First-principles data

crystal	theory	remark	distance to the nearest Si atom (at its lowest site) [Å]	height above the clean surface's outermost atom (at its lowest site) [Å]	Bader charge (at its lowest site) [e]	magnitude of its Hirshfeld spin moment (at its lowest site) [μB]
single hydrogen adatom on the bare NiSi(010) surface indexed in the Pnma setting with b as the smallest lattice parameter	r2SCAN+rVV10	probably depends on the cell's size; the thin slab distorts; the surface is metastable, as it has a lower form	1.50	1.47	-0.67	0.00